First-principles data

- Al₅Cu (P-6m2), V_Al⁰ center (site 2 of 3), 24 atoms per supercell: r2SCAN DOS within ~0.4 eV of EF 0.373 states/eV per atom
- Ba₇Bi₂GaO₂ (I4/mmm), (100) surface plane, 7.9 Å thick: r2SCAN surface energy 0.55 J/m^2
- S₃SeSnZr (Cm), V_Se⁰ center, 36 atoms per supercell: rVV10 DOS within ~0.4 eV of EF 0.190 states/eV per atom
- La₃NSeTe (P2₁/m), (010) surface plane, 8.4 Å thick: r2SCAN nearest-neighbor distance averaged over all atoms 2.627 angstrom, film thickness (nucleus to nucleus) 6.572 angstrom, shortest interatomic distance 2.135 angstrom
- ordered Ti₂CGe₀.₅Sn₀.₅ (P-6m2), (11-20) surface plane, 7.8 Å thick: TM (remark: doubtful: it includes the strain energy of another functional's geometry) surface energy 2.53 J/m^2
- GeO₈Si₂Zn₂ (P-1): HSE06@PBE calculated largest energy gap near the Fermi level 4.224 eV, calculated energy of the lowest unoccupied state relative to the highest occupied state 4.224 eV
- AuMoTi₂ (P4/mmm): MACE-MPA-0 (machine-learned potential) elastic modulus C44 54.41 GPa, Poisson's ratio (Hill) 0.321, vL (polycrystal) 4.936 km s⁻¹, aggregate shear-wave velocity VS 2.534 km s⁻¹, Debye temperature (elastic) 332.6 K
- BaAg5Zn2 (Immm), (010) surface, 11.4 Å film: r2SCAN (remark: doubtful) DOS within ~0.2 eV of EF 0.359 states/eV per atom
- S₄SnZr (Pmc2₁), 2D form, layer number N = 1: LAK valence band maximum below the vacuum level 7.06 eV
- TaNb5B8 (C2): r2SCAN+rVV10 (remark: doubtful: it includes the strain energy of another functional's geometry) Ta₃B₄–Nb₃B₄ mixing energy (Immm endmembers as reference) -3.768 meV atom⁻¹
- Pd₁₄SnZr (P4/mmm), V_Pd⁰ center (site 4 of 5), 32-atom supercell, elemental reference states: r2SCAN ΔEf 1.05 eV
- AlNbO₄ (C2/c), Hᵢ⁰ center, 24-atom supercell, elemental reference states: r2SCAN+D3(BJ) ΔEf 0.93 eV
- Hf₃S₄SeTe (Cm), 2D form, layer number N = 1: r2SCAN+D3(BJ)-ATM formation energy -1.61 eV/atom
- Ga₃Mg (Pm-3m): LDA (remark: doubtful) DOS within ~0.4 eV of EF 0.411 states/eV per atom
- LaMg₂ (P6₃/mmc): N12-SX DOS within ~0.4 eV of EF 0.799 states/eV per atom
- Sc3HfSn2C2 (P3m1), (11-20) surface, 8.3 Å film: HSE06 calculated Eg 0.00 eV